DFT results

The bound vacancy–nitrogen pair in tantalum in Im$\bar{3}$m (N coordinated by 6 Ta) was studied in r²SCAN+rVV10 on rescaled r²SCAN geometries (remark: not checked against measurements), where its binding energy of interstitial N to the vacancy (positive if they attract, without zero-point energy) equals 0.33 eV and its binding energy of interstitial N to the vacancy (positive if they attract, with zero-point energy from r2SCAN) equals 0.33 eV.